Simulation summary

## diamond cubic Si (Fd-3m), N migration by the vacancy mechanism, path: the lowest for long-range travel, on Si's site, paired with a vacancy of Si, charge -1
PBEsol results
remark: the same calculation in r2SCAN missed its lab check
migration volume (positive if pressure raises the barrier): 3.8 Å^3
minimum ∂E_m/∂ε_biax over orientations, (001) plane, tensile strain positive: -63 meV/%
strain derivative of the migration barrier for biaxial strain in the (001) plane (tensile positive), maximum over orientations: 14 meV/%
lowest (signed) strain coefficient of the migration energy among orientations, under uniaxial tension along [110]: -155 meV/%
maximum strain derivative of the migration barrier over orientations, uniaxial stress along [110] (tensile strain positive): 168 meV/%

## monoclinic gallium(III) oxide, Fe_i diffusion, path: the lowest for long-range travel along one line, charge +2
r2SCAN results
remark: a rival form or path lies close; not checked against measurements
migration volume (positive if pressure raises the barrier): -3.7 Å^3

## bixbyite indium(III) oxide (Ia-3), indium-vacancy-assisted migration of indium-site calcium, path: the lowest for long-range travel, charge -4
r2SCAN results
remark: the pair may not be bound; a rival form or path lies close; not checked against measurements
migration volume (positive if pressure raises the barrier): -0.4 Å^3
minimum ∂E_m/∂ε_biax over orientations, (001) plane, tensile strain positive: -69 meV/%
strain derivative of the migration barrier for biaxial strain in the (001) plane (tensile positive), maximum over orientations: 105 meV/%
lowest (signed) strain coefficient of the migration energy among orientations, under uniaxial tension along [110]: -40 meV/%
maximum strain derivative of the migration barrier over orientations, uniaxial stress along [110] (tensile strain positive): 99 meV/%

## ordered Hf0.5Zr0.5O2 (Pc), P_i diffusion, an ordered alloy, path: the lowest for long-range travel along one line, charge -1
HSE06 results
remark: a rival form or path lies close; not checked against measurements
migration volume (positive if pressure raises the barrier): 2.7 Å^3
slope of migration energy vs. tensile biaxial strain in the (001) plane: -81 meV/%
strain coefficient of the migration energy under uniaxial tension along [100]: -46 meV/%

## Cu (Fm-3m), Nb migration by the vacancy mechanism, path: the lowest for long-range travel, on Cu's site, paired with a vacancy of Cu
PBEsol results
remark: a rival form or path lies close; this method missed its lab check
migration volume (positive if pressure raises the barrier): 2.1 Å^3
minimum ∂E_m/∂ε_biax over orientations, (111) plane, tensile strain positive: -39 meV/%
strain derivative of the migration barrier for biaxial strain in the (111) plane (tensile positive), maximum over orientations: -17 meV/%
lowest (signed) strain coefficient of the migration energy among orientations, under uniaxial tension along [100]: -69 meV/%
maximum strain derivative of the migration barrier over orientations, uniaxial stress along [100] (tensile strain positive): 44 meV/%

## m-hafnia, hafnium-vacancy-assisted migration of hafnium-site tin, path: the lowest for long-range travel along one line, charge -4
r2SCAN results
remark: a rival form or path lies close; not checked against measurements
migration volume (positive if pressure raises the barrier): -1.2 Å^3
slope of migration energy vs. tensile biaxial strain in the (001) plane: -250 meV/%
strain coefficient of the migration energy under uniaxial tension along [100]: -111 meV/%

## alpha-aluminum oxide, aluminum-vacancy-assisted migration of aluminum-site scandium, path: the lowest for long-range travel, charge -3
PBEsol results
remark: a rival form or path lies close; not checked against measurements
migration volume (positive if pressure raises the barrier): 4.8 Å^3
slope of migration energy vs. tensile biaxial strain in the (001) plane: -95 meV/%
lowest (signed) strain coefficient of the migration energy among orientations, under uniaxial tension along [100]: -115 meV/%
maximum strain derivative of the migration barrier over orientations, uniaxial stress along [100] (tensile strain positive): 49 meV/%

## C (Fd-3m), Cu migration by the interstitial mechanism, path: the lowest for long-range travel, charge 0
HSE06 results
remark: a rival form or path lies close; the same calculation in r2SCAN missed its lab check
migration volume (positive if pressure raises the barrier): -1.0 Å^3
minimum ∂E_m/∂ε_biax over orientations, (001) plane, tensile strain positive: 34 meV/%
strain derivative of the migration barrier for biaxial strain in the (001) plane (tensile positive), maximum over orientations: 61 meV/%
lowest (signed) strain coefficient of the migration energy among orientations, under uniaxial tension along [110]: -180 meV/%
maximum strain derivative of the migration barrier over orientations, uniaxial stress along [110] (tensile strain positive): 214 meV/%

## Rh (Fm-3m), Pt migration by the vacancy mechanism, path: the lowest for long-range travel, on Rh's site, paired with a vacancy of Rh
PBEsol results
remark: a rival form or path lies close; this method missed its lab check
migration volume (positive if pressure raises the barrier): 2.8 Å^3
minimum ∂E_m/∂ε_biax over orientations, (111) plane, tensile strain positive: -91 meV/%
strain derivative of the migration barrier for biaxial strain in the (111) plane (tensile positive), maximum over orientations: -63 meV/%
lowest (signed) strain coefficient of the migration energy among orientations, under uniaxial tension along [100]: -139 meV/%
maximum strain derivative of the migration barrier over orientations, uniaxial stress along [100] (tensile strain positive): 39 meV/%

## zinc-blende InP (F-43m), Si migration by the interstitial mechanism, path: the lowest for long-range travel, charge +2
PBEsol results
remark: a rival form or path lies close; the same calculation in r2SCAN missed its lab check
migration volume (positive if pressure raises the barrier): 6.4 Å^3
minimum ∂E_m/∂ε_biax over orientations, (001) plane, tensile strain positive: -67 meV/%
strain derivative of the migration barrier for biaxial strain in the (001) plane (tensile positive), maximum over orientations: 21 meV/%
lowest (signed) strain coefficient of the migration energy among orientations, under uniaxial tension along [110]: -70 meV/%
maximum strain derivative of the migration barrier over orientations, uniaxial stress along [110] (tensile strain positive): 69 meV/%

## germanium-I, Ta_i diffusion, path: the lowest for long-range travel, charge +2
r2SCAN results
remark: this method missed its lab check
migration volume (positive if pressure raises the barrier): 14.7 Å^3
slope of migration energy vs. tensile biaxial strain in the (001) plane: -86 meV/%
lowest (signed) strain coefficient of the migration energy among orientations, under uniaxial tension along [110]: -51 meV/%
maximum strain derivative of the migration barrier over orientations, uniaxial stress along [110] (tensile strain positive): -33 meV/%

## 3C-SiC (F-43m), Ag migration by the interstitial mechanism, path: the lowest for long-range travel, charge +1
HSE06 results
remark: a rival form or path lies close; not checked against measurements
migration volume (positive if pressure raises the barrier): 0.8 Å^3
minimum ∂E_m/∂ε_biax over orientations, (001) plane, tensile strain positive: -27 meV/%
strain derivative of the migration barrier for biaxial strain in the (001) plane (tensile positive), maximum over orientations: -10 meV/%
lowest (signed) strain coefficient of the migration energy among orientations, under uniaxial tension along [110]: -147 meV/%
maximum strain derivative of the migration barrier over orientations, uniaxial stress along [110] (tensile strain positive): 118 meV/%

## W (Im-3m), F migration by the interstitial mechanism, path: the lowest for long-range travel
PBEsol results
remark: this method missed its lab check
migration volume (positive if pressure raises the barrier): 0.2 Å^3
minimum ∂E_m/∂ε_biax over orientations, (110) plane, tensile strain positive: -140 meV/%
strain derivative of the migration barrier for biaxial strain in the (110) plane (tensile positive), maximum over orientations: 34 meV/%
lowest (signed) strain coefficient of the migration energy among orientations, under uniaxial tension along [100]: -69 meV/%
maximum strain derivative of the migration barrier over orientations, uniaxial stress along [100] (tensile strain positive): 32 meV/%